First-principles data

[LAK on r²SCAN geometries] a-In–Ga–Zn–O with cation ratio In:Ga:Zn = 3:1:2, O atom (bonded to 2 In and 2 Zn; 3.90 Å from the defect) at interstitial H (charge -1; as H on metal; nearest metals In at 1.8 Å, Zn at 2.0 Å, Ga at 2.7 Å, In at 2.8 Å and Zn at 2.9 Å) (remark: such values missed their lab check; a learned potential made the glass; usually not the lowest form at this charge; includes a lasting rearrangement of the glass): C_Q(¹⁷O) = -3.56 MHz
[DFT-r2SCAN] amorphous In-Ga-Zn oxide (In:Ga:Zn = 1:3:6), O atom (of a hydroxyl; neighbours Zn at 1.95 Å (which has 3 O), Zn at 2.00 Å (4 O), Zn at 2.22 Å (5 O); H at 0.976 Å; 0.98 Å from the defect) at interstitial H (charge -1; as a hydroxyl; nearest metals Zn at 2.4 Å, Ga at 2.4 Å, Zn at 2.5 Å, Zn at 2.6 Å and Ga at 2.6 Å) (remark: such values missed their lab check; a learned potential made the glass; metals trap two of the electrons, and in HSE06 such forms are almost never as stable as charge +1; includes a lasting rearrangement of the glass): C_Q(¹⁷O) = -5.73 MHz, asymmetry ηQ of the quadrupole coupling tensor = 0.24
[HSE06 on r²SCAN geometries] amorphous In-Zn-O with In:Zn = 5:1, O atom (bonded to 4 In; 3.38 Å from the defect) (the lower in coupling of 2 such) at interstitial H (charge +1; as a hydroxyl; nearest metals Zn at 2.4 Å, In at 2.6 Å, In at 2.7 Å, In at 3.0 Å and In at 3.1 Å) (remark: such values missed their lab check; a learned potential made the glass): C_Q(¹⁷O) = -2.67 MHz
[LAK on r²SCAN geometries] amorphous In-Zn-O with In:Zn = 1:5, O atom (bonded to 4 Zn; 3.91 Å from the defect) at interstitial H (charge +1; as a hydroxyl; nearest metals Zn at 2.2 Å, Zn at 2.4 Å, Zn at 2.4 Å, Zn at 2.7 Å and In at 2.7 Å) (remark: such values missed their lab check; a learned potential made the glass; includes a lasting rearrangement of the glass): C_Q(¹⁷O) = 2.64 MHz
[DFT-r2SCAN] Ga2O3 in the amorphous state, O atom (bonded to 3 Ga; 3.63 Å from the defect) at an O vacancy holding two H (charge +2; as one H on metal and a hydroxyl; the missing O was bonded to 3 Ga; nearest metals Ga at 1.9 Å, Ga at 2.3 Å, Ga at 2.5 Å, Ga at 2.7 Å and Ga at 2.9 Å) (remark: such values missed their lab check; a learned potential made the glass): C_Q(¹⁷O) = 5.87 MHz, asymmetry ηQ of the quadrupole coupling tensor = 0.23
[LAK on r²SCAN geometries] amorphous Ga-Zn oxide (Ga:Zn = 1:2), O atom (bonded to 2 Ga and 1 Zn at 1.84 to 1.93 Å), defect-free, quenched sample 6 (remark: such values missed their lab check; a learned potential made the glass): C_Q(¹⁷O) = 5.38 MHz
[HSE06 on r²SCAN geometries] amorphous In-Ga-Zn oxide (In:Ga:Zn = 1:4:1), O atom (bonded to 2 Ga and 1 Zn; to 2 Ga and 2 Zn without the defect; 2.75 Å from the defect) at an O vacancy holding two H (charge +2; as one H on metal and a hydroxyl; the missing O was bonded to 1 In, 1 Ga and 2 Zn; nearest metals Zn at 1.9 Å, Zn at 2.0 Å, Ga at 2.2 Å, In at 2.4 Å and Ga at 3.5 Å) (remark: such values missed their lab check; a learned potential made the glass; the structure isn't a minimum in HSE06): C_Q(¹⁷O) = 4.90 MHz
[DFT-r2SCAN] amorphous Ga-Zn-O with Ga:Zn = 5:1, O atom (bonded to 3 Ga and 1 Zn; 3.83 Å from the defect) at interstitial H (charge +1; as a hydroxyl; nearest metals Ga at 2.5 Å, Ga at 2.6 Å, Ga at 3.1 Å, Ga at 3.4 Å and Ga at 3.5 Å) (remark: such values missed their lab check; a learned potential made the glass): C_Q(¹⁷O) = 3.79 MHz, asymmetry ηQ of the quadrupole coupling tensor = 0.56
[HSE06 on r²SCAN geometries] amorphous In-Ga oxide (In:Ga = 1:2), O atom (bonded to 4 In; 3.64 Å from the defect) at an O vacancy holding two H (charge 0; as two H on metals; the missing O was bonded to 2 Ga; nearest metals Ga at 1.7 Å, Ga at 1.9 Å, Ga at 2.6 Å, In at 3.4 Å and In at 3.5 Å) (remark: such values missed their lab check; a learned potential made the glass; includes a lasting rearrangement of the glass): C_Q(¹⁷O) = -3.07 MHz
[DFT-r2SCAN] amorphous In-Ga-O with In:Ga = 3:1, O atom (bonded to 2 In and 1 Ga; 3.03 Å from the defect) at an O vacancy holding one H (charge +1; as H on metal; the missing O was bonded to 3 In and 1 Ga; nearest metals Ga at 1.8 Å, In at 2.2 Å, In at 2.3 Å, In at 2.8 Å and Ga at 3.4 Å) (remark: such values missed their lab check; a learned potential made the glass): C_Q(¹⁷O) = 4.08 MHz, asymmetry ηQ of the quadrupole coupling tensor = 0.35
[r²SCAN with semicore states] amorphous In-Ga-O with In:Ga = 2:1, O atom (bonded to 2 In and 1 Ga at 1.85 to 2.23 Å), undefected host, quenched structure no. 5 (remark: such values missed their lab check; a learned potential made the glass): C_Q(¹⁷O) = 3.33 MHz
[LAK on r²SCAN geometries] amorphous In-Zn-O with In:Zn = 2:1, O atom (bonded to 3 In; 3.13 Å from the defect) at an O vacancy with one H 3.1 Å away (charge -1; as H on metal; the missing O was bonded to 3 In; the metals nearest to the vacant site are In at 1.5 Å, In at 2.1 Å, In at 2.4 Å, Zn at 2.4 Å and In at 3.6 Å) (remark: such values missed their lab check; a learned potential made the glass; it may ionize in a larger cell; metals trap two of the electrons, and in HSE06 such forms are almost never as stable as charge +1; includes a lasting rearrangement of the glass): C_Q(¹⁷O) = -4.58 MHz
[HSE06 on r²SCAN geometries] a-In–Ga–Zn–O with cation ratio In:Ga:Zn = 3:1:1, O atom (bonded to 3 In; to 4 In without the defect; 3.31 Å from the defect) at an O vacancy with one H 2.7 Å away (charge -1; as H on metal; the missing O was bonded to 4 In; the metals nearest to the vacant site are In at 1.9 Å, In at 2.3 Å, In at 2.6 Å, In at 2.7 Å and In at 2.8 Å) (remark: such values missed their lab check; a learned potential made the glass; it may ionize in a larger cell; metals trap two of the electrons, and in HSE06 such forms are almost never as stable as charge +1): C_Q(¹⁷O) = 4.34 MHz
[LAK on r²SCAN geometries] a-In–Ga–Zn–O with cation ratio In:Ga:Zn = 2:1:1, O atom (bonded to 1 In, 1 Ga and 2 Zn; 3.67 Å from the defect) at an O vacancy with one H 3.1 Å away (charge -1; as H on metal; the missing O was bonded to 1 Ga and 2 Zn; the metals nearest to the vacant site are Zn at 1.6 Å, Ga at 1.6 Å, Zn at 2.2 Å, Zn at 2.6 Å and In at 3.3 Å) (remark: such values missed their lab check; a learned potential made the glass; the structure isn't a minimum in HSE06; it may ionize in a larger cell; metals trap two of the electrons, and in HSE06 such forms are almost never as stable as charge +1): C_Q(¹⁷O) = -3.40 MHz
[HSE06 on r²SCAN geometries] amorphous In-Zn-O with In:Zn = 1:1, O atom (bonded to 4 In; 2.89 Å from the defect) at an O vacancy (charge 0; the missing O was bonded to 4 In; nearest metals In at 1.4 Å, In at 2.0 Å, In at 2.4 Å, In at 2.5 Å and Zn at 3.3 Å) (remark: such values missed their lab check; a learned potential made the glass): C_Q(¹⁷O) = 3.26 MHz
[DFT-r2SCAN] amorphous In-Ga-Zn oxide (In:Ga:Zn = 2:1:2), O atom (bonded to 2 In and 1 Ga; to 1 In, 1 Ga and 1 Zn without the defect; 1.96 Å from the defect) at an O vacancy holding one H (charge +1; as H on metal; the missing O was bonded to 2 In and 1 Ga; nearest metals In at 2.0 Å, Ga at 2.0 Å, In at 2.1 Å, Ga at 3.2 Å and Zn at 3.6 Å) (remark: such values missed their lab check; a learned potential made the glass; includes a lasting rearrangement of the glass): C_Q(¹⁷O) = 4.79 MHz, asymmetry ηQ of the quadrupole coupling tensor = 0.65